Simulation summary

Within r²SCAN, an In atom (neighbours O at 2.04, 2.12, 2.12, 2.14 and 2.29 Å; nearest metal Zn at 2.97 Å; 4.86 Å from the defect) at an O vacancy (charge +1; the missing O was bonded to 3 In and 1 Ga; nearest metals In at 2.1 Å, In at 2.3 Å, Ga at 2.3 Å, In at 2.5 Å and Ga at 3.4 Å) in am-InGaZnO$_{4}$ (remark: a learned potential made the glass; it may ionize in a larger cell; this form is never the stable one in HSE06) is found to have a s-orbital spin population in the atom's PAW sphere of 0.007 electrons, a l = 1 projected spin population in the atom's PAW augmentation sphere of 0.001 electrons and a spin-up minus spin-down d occupation in the atom's PAW sphere of 0.000 electrons.
A Ga atom (neighbours O at 1.84, 1.87 and 1.87 Å; nearest metal Ga at 3.17 Å; 1.9 Å from the defect) with the most spin in its sphere at an O vacancy (charge +1; the missing O was bonded to 1 In, 1 Ga and 1 Zn; nearest metals Ga at 1.9 Å, Zn at 2.5 Å, In at 2.6 Å, In at 3.1 Å and Ga at 3.4 Å) in amorphous mixed oxide of indium, gallium and zinc in the atomic proportions 3:2:1 was studied in LAK on r2SCAN geometries (remark: a learned potential made the glass; it may ionize in a larger cell; this form is never the stable one in HSE06), where its s-orbital spin population in the atom's PAW sphere equals 0.134 electrons, its l = 1 projected spin population in the atom's PAW augmentation sphere equals 0.112 electrons and its spin-up minus spin-down d occupation in the atom's PAW sphere equals 0.001 electrons.
Within r²SCAN, an In atom (neighbours O at 2.05, 2.11, 2.17, 2.21 and 2.25 Å; nearest metal Zn at 3.09 Å; 4.68 Å from the defect) at an O vacancy (charge +1; the missing O was bonded to 2 In, 1 Ga and 1 Zn; nearest metals In at 1.7 Å, In at 1.9 Å, Ga at 2.2 Å, Zn at 3.0 Å and Ga at 3.4 Å) in amorphous mixed oxide of indium, gallium and zinc in the atomic proportions 3:1:2 (remark: a learned potential made the glass; it may ionize in a larger cell; this form is never the stable one in HSE06) is found to have a s-orbital spin population in the atom's PAW sphere of 0.002 electrons, a l = 1 projected spin population in the atom's PAW augmentation sphere of 0.000 electrons and a spin-up minus spin-down d occupation in the atom's PAW sphere of 0.000 electrons.
Within HSE06 on r2SCAN geometries, an In atom (neighbours O at 2.08, 2.08, 2.17, 2.22 and 2.29 Å; H at 2.38 Å; nearest metal Ga at 3.06 Å; 2.38 Å from the defect) at an O vacancy holding two H (charge +1; as H2; the missing O was bonded to 1 In and 2 Ga; nearest metals Ga at 1.9 Å, Ga at 2.2 Å, In at 2.4 Å, Ga at 3.3 Å and Ga at 3.6 Å) in amorphous In-Ga-O with In:Ga = 1:5 (remark: a learned potential made the glass; this form is never the stable one in HSE06) is found to have a s-orbital spin population in the atom's PAW sphere of 0.008 electrons, a l = 1 projected spin population in the atom's PAW augmentation sphere of 0.010 electrons and a spin-up minus spin-down d occupation in the atom's PAW sphere of 0.006 electrons.
A Zn atom (neighbours O at 1.97, 2.01, 2.03 and 2.18 Å; nearest metal Ga at 2.98 Å; 2.59 Å from the defect) at interstitial H (charge 0; as H on metal; nearest metals Ga at 1.9 Å, Zn at 2.6 Å, Ga at 2.7 Å, Ga at 2.8 Å and In at 2.9 Å) in amorphous mixed oxide of indium, gallium and zinc in the atomic proportions 2:1:1 was studied in r²SCAN (remark: a learned potential made the glass; this form is never the stable one in HSE06), where its s-orbital spin population in the atom's PAW sphere equals -0.002 electrons, its l = 1 projected spin population in the atom's PAW augmentation sphere equals -0.003 electrons and its spin-up minus spin-down d occupation in the atom's PAW sphere equals 0.001 electrons.
An O atom (neighbours Ga at 1.86 Å (which has 4 O), Zn at 1.99 Å (4 O), Zn at 2.08 Å (4 O), Zn at 2.15 Å (3 O); 3.47 Å from the defect) at an O vacancy (charge +1; the missing O was bonded to 4 Zn; nearest metals Zn at 1.8 Å, Zn at 2.4 Å, Zn at 2.5 Å, Zn at 2.5 Å and Ga at 3.2 Å) in amorphous Ga-Zn oxide (Ga:Zn = 1:2) was studied in LAK on r2SCAN geometries (remark: a learned potential made the glass; this form is never the stable one in HSE06), where its s-orbital spin population in the atom's PAW sphere equals 0.007 electrons and its l = 1 projected spin population in the atom's PAW augmentation sphere equals 0.033 electrons.
Within HSE06 on r2SCAN geometries, an O atom (neighbours Ga at 1.84 Å (which has 5 O), Ga at 1.89 Å (3 O), Zn at 1.97 Å (5 O); 3.1 Å from the defect) at an O vacancy holding one H (charge 0; as H on metal; the missing O was bonded to 2 Ga and 1 Zn; nearest metals Ga at 1.9 Å, Ga at 2.0 Å, Zn at 2.3 Å, Ga at 3.2 Å and Ga at 3.3 Å) in amorphous Ga-Zn-O with Ga:Zn = 5:1 (remark: a learned potential made the glass; it may ionize in a larger cell; this form is never the stable one in HSE06) is found to have a s-orbital spin population in the atom's PAW sphere of 0.008 electrons and a l = 1 projected spin population in the atom's PAW augmentation sphere of 0.047 electrons.
Within r²SCAN, a Ga atom (neighbours O at 1.86, 1.87 and 1.87 Å; nearest metal Ga at 2.80 Å; 1.91 Å from the defect) with the most spin in its sphere at an O vacancy (charge +1; the missing O was bonded to 1 In and 2 Ga; nearest metals Ga at 1.9 Å, Ga at 2.0 Å, In at 2.5 Å, In at 2.9 Å and Ga at 3.2 Å) in amorphous In-Ga-O with In:Ga = 1:1 (remark: a learned potential made the glass; it may ionize in a larger cell; this form is never the stable one in HSE06) is found to have a s-orbital spin population in the atom's PAW sphere of 0.069 electrons, a l = 1 projected spin population in the atom's PAW augmentation sphere of 0.082 electrons and a spin-up minus spin-down d occupation in the atom's PAW sphere of 0.015 electrons.
Within r²SCAN, a Zn atom (neighbours O at 1.96, 1.98, 1.99 and 2.05 Å; nearest metal Zn at 2.86 Å; 3.84 Å from the defect) at interstitial H (charge 0; as H on metal; nearest metals Zn at 1.9 Å, Zn at 2.2 Å, Zn at 2.7 Å, Zn at 2.7 Å and Zn at 2.9 Å) in amorphous In-Zn-O with In:Zn = 1:3 (remark: a learned potential made the glass; this form is never the stable one in HSE06) is found to have a s-orbital spin population in the atom's PAW sphere of 0.000 electrons, a l = 1 projected spin population in the atom's PAW augmentation sphere of 0.003 electrons and a spin-up minus spin-down d occupation in the atom's PAW sphere of 0.005 electrons.
Within LAK on r2SCAN geometries, a Zn atom (neighbours O at 1.87, 1.93, 2.01 and 2.03 Å; nearest metal Zn at 2.97 Å; 4.43 Å from the defect) at an O vacancy (charge +1; the missing O was bonded to 1 In, 1 Ga and 1 Zn; nearest metals Ga at 1.7 Å, In at 2.3 Å, Zn at 2.4 Å, In at 2.9 Å and Zn at 3.2 Å) in amorphous mixed oxide of indium, gallium and zinc in the atomic proportions 4:2:3 (remark: a learned potential made the glass; it may ionize in a larger cell; this form is never the stable one in HSE06) is found to have a s-orbital spin population in the atom's PAW sphere of 0.003 electrons, a l = 1 projected spin population in the atom's PAW augmentation sphere of 0.002 electrons and a spin-up minus spin-down d occupation in the atom's PAW sphere of 0.002 electrons.
A Ga atom (neighbours O at 1.82, 1.83, 1.88 and 1.91 Å; nearest metal Zn at 3.03 Å; 4.11 Å from the defect) at an O vacancy holding one H (charge 0; as H on metal; the missing O was bonded to 1 Ga and 3 Zn; nearest metals Zn at 2.0 Å, Zn at 2.0 Å, Ga at 2.0 Å, Zn at 2.1 Å and Zn at 3.6 Å) in amorphous Ga-Zn-O with Ga:Zn = 1:1 was studied in r²SCAN (remark: a learned potential made the glass; this form is never the stable one in HSE06), where its s-orbital spin population in the atom's PAW sphere equals 0.004 electrons, its l = 1 projected spin population in the atom's PAW augmentation sphere equals 0.005 electrons and its spin-up minus spin-down d occupation in the atom's PAW sphere equals 0.003 electrons.
Within HSE06 on r2SCAN geometries, an In atom (neighbours O at 2.15, 2.16, 2.19, 2.20 and 2.32 Å; nearest metal In at 3.09 Å; 2.14 Å from the defect) with the most spin in its sphere at an O vacancy (charge +1; the missing O was bonded to 4 In; nearest metals In at 2.1 Å, In at 2.2 Å, In at 2.3 Å, In at 2.7 Å and Ga at 3.6 Å) in amorphous In-Ga-O with In:Ga = 2:1 (remark: a learned potential made the glass; this form is never the stable one in HSE06) is found to have a s-orbital spin population in the atom's PAW sphere of 0.074 electrons, a l = 1 projected spin population in the atom's PAW augmentation sphere of 0.058 electrons and a spin-up minus spin-down d occupation in the atom's PAW sphere of 0.012 electrons.
Within LAK on r2SCAN geometries, an In atom (neighbours O at 2.13, 2.17, 2.17, 2.18, 2.21 and 2.31 Å; nearest metal Zn at 3.01 Å; 3.83 Å from the defect) at interstitial H (charge 0; as H on metal; nearest metals Zn at 1.7 Å, Zn at 2.0 Å, Ga at 2.6 Å, Ga at 3.3 Å and In at 3.3 Å) in amorphous mixed oxide of indium, gallium and zinc in the atomic proportions 1:1:2 (remark: a learned potential made the glass; the structure isn't a minimum in HSE06; this form is never the stable one in HSE06) is found to have a s-orbital spin population in the atom's PAW sphere of -0.004 electrons, a l = 1 projected spin population in the atom's PAW augmentation sphere of -0.003 electrons and a spin-up minus spin-down d occupation in the atom's PAW sphere of 0.001 electrons.
A Ga atom (neighbours O at 1.90, 1.94, 1.99 and 2.03 Å; nearest metal In at 3.03 Å; 1.85 Å from the defect) with the most spin in its sphere at an O vacancy (charge +1; the missing O was bonded to 2 Ga; nearest metals Ga at 1.9 Å, Ga at 2.4 Å, Zn at 2.7 Å, Ga at 2.9 Å and Zn at 3.0 Å) in amorphous mixed oxide of indium, gallium and zinc in the atomic proportions 1:4:1 was studied in HSE06 on r2SCAN geometries (remark: a learned potential made the glass; this form is never the stable one in HSE06), where its s-orbital spin population in the atom's PAW sphere equals 0.128 electrons, its l = 1 projected spin population in the atom's PAW augmentation sphere equals 0.094 electrons and its spin-up minus spin-down d occupation in the atom's PAW sphere equals 0.008 electrons.
An In atom (neighbours O at 2.14, 2.18, 2.18, 2.20 and 2.20 Å; nearest metal In at 3.26 Å; 4.83 Å from the defect) at an O vacancy (charge +1; the missing O was bonded to 2 In, 1 Ga and 1 Zn; nearest metals Ga at 2.1 Å, In at 2.2 Å, In at 2.5 Å, Zn at 2.5 Å and In at 3.5 Å) in amorphous mixed oxide of indium, gallium and zinc in the atomic proportions 5:1:3 was studied in r²SCAN (remark: a learned potential made the glass; the structure isn't a minimum in HSE06; it may ionize in a larger cell; this form is never the stable one in HSE06), where its s-orbital spin population in the atom's PAW sphere equals 0.005 electrons, its l = 1 projected spin population in the atom's PAW augmentation sphere equals 0.001 electrons and its spin-up minus spin-down d occupation in the atom's PAW sphere equals 0.000 electrons.
Within HSE06 on r2SCAN geometries, a Ga atom (neighbours O at 1.78, 1.95 and 1.97 Å; nearest metal Ga at 2.92 Å; 4.09 Å from the defect) with the most spin in its sphere at an O vacancy (charge +1; the missing O was bonded to 1 In and 2 Ga; nearest metals Ga at 1.7 Å, In at 1.9 Å, Ga at 2.3 Å, In at 2.7 Å and Ga at 3.5 Å) in amorphous In-Ga oxide (In:Ga = 1:2) (remark: a learned potential made the glass; this form is never the stable one in HSE06) is found to have a s-orbital spin population in the atom's PAW sphere of 0.140 electrons, a l = 1 projected spin population in the atom's PAW augmentation sphere of 0.106 electrons and a spin-up minus spin-down d occupation in the atom's PAW sphere of 0.006 electrons.
Within r²SCAN, an O atom (neighbours Ga at 1.85 Å (which has 4 O), Ga at 2.01 Å (5 O), In at 2.15 Å (6 O); 2.48 Å from the defect) at an O vacancy holding one H (charge 0; as H on metal; the missing O was bonded to 1 In and 2 Ga; nearest metals In at 1.8 Å, Ga at 1.9 Å, Ga at 2.4 Å, Zn at 2.8 Å and In at 3.0 Å) in amorphous In-Ga-Zn oxide (In:Ga:Zn = 2:3:1) (remark: a learned potential made the glass; this form is never the stable one in HSE06) is found to have a s-orbital spin population in the atom's PAW sphere of 0.003 electrons and a l = 1 projected spin population in the atom's PAW augmentation sphere of 0.040 electrons.
An H atom (neighbours Ga at 1.61 Å (which has 3 O), Ga at 2.16 Å (3 O); nearest O at 2.60 and 2.69 Å) at an O vacancy holding one H (charge 0; as H on metal; the missing O was bonded to 3 Ga; nearest metals Ga at 1.8 Å, Ga at 1.9 Å, Ga at 2.1 Å, Ga at 3.1 Å and Ga at 3.3 Å) in amorphous Ga2O3 was studied in HSE06 on r2SCAN geometries (remark: a learned potential made the glass; this form is never the stable one in HSE06), where its s-orbital spin population in the atom's PAW sphere equals 0.025 electrons.
Within HSE06 on r2SCAN geometries, an O atom (neighbours Ga at 1.79 Å (which has 3 O), Zn at 1.93 Å (4 O), Zn at 2.04 Å (4 O); 2.87 Å from the defect) at an O vacancy (charge +1; the missing O was bonded to 1 Ga and 2 Zn; nearest metals Ga at 1.8 Å, Zn at 1.9 Å, Zn at 2.0 Å, Zn at 3.2 Å and Ga at 3.2 Å) in amorphous Ga-Zn-O with Ga:Zn = 1:5 (remark: a learned potential made the glass; this form is never the stable one in HSE06) is found to have a s-orbital spin population in the atom's PAW sphere of 0.003 electrons and a l = 1 projected spin population in the atom's PAW augmentation sphere of 0.062 electrons.
Within HSE06 on r2SCAN geometries, an O atom (neighbours Ga at 1.80 Å (which has 3 O), In at 2.20 Å (6 O), In at 2.22 Å (6 O); 2.91 Å from the defect) at an O vacancy (charge +1; the missing O was bonded to 1 In and 2 Ga; nearest metals Ga at 1.7 Å, In at 2.1 Å, Ga at 2.4 Å, Ga at 2.7 Å and Ga at 3.5 Å) in amorphous In-Ga-O with In:Ga = 3:1 (remark: a learned potential made the glass; this form is never the stable one in HSE06) is found to have a s-orbital spin population in the atom's PAW sphere of 0.006 electrons and a l = 1 projected spin population in the atom's PAW augmentation sphere of 0.103 electrons.
Within LAK on r2SCAN geometries, an H atom (neighbours Zn at 1.76 Å (which has 4 O), Zn at 1.81 Å (3 O), Zn at 2.11 Å (4 O); nearest O at 2.32 and 2.52 Å) with the most spin in its sphere at interstitial H (charge 0; as H on metal; nearest metals Zn at 1.8 Å, Zn at 1.8 Å, Zn at 2.1 Å, Zn at 2.4 Å and Ga at 3.0 Å) in amorphous mixed oxide of indium, gallium and zinc in the atomic proportions 1:3:6 (remark: a learned potential made the glass; the structure isn't a minimum in HSE06; this form is never the stable one in HSE06) is found to have a s-orbital spin population in the atom's PAW sphere of 0.142 electrons.
An O atom (neighbours Ga at 1.87 Å (which has 4 O), Zn at 1.99 Å (4 O), In at 2.16 Å (6 O); 2.61 Å from the defect) at interstitial H (charge 0; as H on metal; nearest metals Zn at 1.7 Å, Zn at 2.8 Å, Ga at 2.9 Å, In at 3.2 Å and In at 3.3 Å) in amorphous mixed oxide of indium, gallium and zinc in the atomic proportions 2:1:2 was studied in r²SCAN (remark: a learned potential made the glass; the structure isn't a minimum in HSE06; this form is never the stable one in HSE06), where its s-orbital spin population in the atom's PAW sphere equals 0.004 electrons and its l = 1 projected spin population in the atom's PAW augmentation sphere equals 0.073 electrons.
Within LAK on r2SCAN geometries, an In atom (neighbours O at 2.10, 2.12, 2.19, 2.19 and 2.29 Å; nearest metal Zn at 3.01 Å; 3.67 Å from the defect) at an O vacancy (charge +1; the missing O was bonded to 4 In; nearest metals In at 1.9 Å, In at 2.1 Å, In at 2.4 Å, In at 2.9 Å and In at 3.7 Å) in amorphous In-Zn-O with In:Zn = 5:1 (remark: a learned potential made the glass; it may ionize in a larger cell; this form is never the stable one in HSE06) is found to have a s-orbital spin population in the atom's PAW sphere of 0.002 electrons, a l = 1 projected spin population in the atom's PAW augmentation sphere of -0.001 electrons and a spin-up minus spin-down d occupation in the atom's PAW sphere of 0.000 electrons.
A Zn atom (neighbours O at 1.90, 1.96 and 1.96 Å; nearest metal Zn at 2.69 Å; 2.03 Å from the defect) at an O vacancy (charge +1; the missing O was bonded to 4 Zn; nearest metals Zn at 1.8 Å, Zn at 1.9 Å, Zn at 2.0 Å, Zn at 2.5 Å and Zn at 3.2 Å) in amorphous In-Zn oxide (In:Zn = 1:5) was studied in LAK on r2SCAN geometries (remark: a learned potential made the glass; this form is never the stable one in HSE06), where its s-orbital spin population in the atom's PAW sphere equals 0.020 electrons, its l = 1 projected spin population in the atom's PAW augmentation sphere equals 0.029 electrons and its spin-up minus spin-down d occupation in the atom's PAW sphere equals 0.009 electrons.
An O atom (neighbours Ga at 1.80 Å (which has 4 O), Ga at 1.89 Å (3 O), Zn at 1.95 Å (4 O); 2.62 Å from the defect) at an O vacancy (charge +1; the missing O was bonded to 3 Ga; nearest metals Ga at 1.7 Å, Ga at 2.4 Å, Zn at 3.3 Å, Zn at 3.4 Å and Ga at 3.5 Å) in amorphous Ga-Zn-O with Ga:Zn = 2:1 was studied in HSE06 on r2SCAN geometries (remark: a learned potential made the glass; this form is never the stable one in HSE06), where its s-orbital spin population in the atom's PAW sphere equals 0.007 electrons and its l = 1 projected spin population in the atom's PAW augmentation sphere equals 0.065 electrons.
Within r²SCAN, an H atom (neighbours Ga at 1.64 Å (which has 3 O), Ga at 1.97 Å (3 O); nearest O at 2.78 and 2.81 Å) at an O vacancy holding one H (charge 0; as H on metal; the missing O was bonded to 3 Ga; nearest metals Ga at 1.8 Å, Ga at 1.8 Å, Ga at 2.0 Å, Ga at 3.5 Å and Zn at 3.5 Å) in amorphous mixed oxide of indium, gallium and zinc in the atomic proportions 1:3:2 (remark: a learned potential made the glass; it may ionize in a larger cell; this form is never the stable one in HSE06) is found to have a s-orbital spin population in the atom's PAW sphere of 0.022 electrons.
Within LAK on r2SCAN geometries, an H atom (no metal; nearest O at 2.10 and 2.52 Å) with the most spin in its sphere at interstitial H (charge 0; as unbonded H; nearest metals Zn at 2.3 Å, Ga at 2.5 Å, Zn at 2.7 Å, Ga at 2.7 Å and In at 2.7 Å) in amorphous In-Ga-Zn oxide (In:Ga:Zn = 1:2:1) (remark: a learned potential made the glass; this form is never the stable one in HSE06) is found to have a s-orbital spin population in the atom's PAW sphere of 0.333 electrons.
Within r²SCAN, an In atom (neighbours O at 2.08, 2.08, 2.12, 2.14 and 2.18 Å; nearest metal Zn at 3.09 Å; 4.63 Å from the defect) at an O vacancy (charge +1; the missing O was bonded to 3 In; nearest metals In at 2.0 Å, In at 2.1 Å, In at 2.9 Å, In at 3.2 Å and In at 3.7 Å) in amorphous In-Zn oxide (In:Zn = 2:1) (remark: a learned potential made the glass; it may ionize in a larger cell; this form is never the stable one in HSE06) is found to have a s-orbital spin population in the atom's PAW sphere of 0.004 electrons, a l = 1 projected spin population in the atom's PAW augmentation sphere of 0.002 electrons and a spin-up minus spin-down d occupation in the atom's PAW sphere of 0.000 electrons.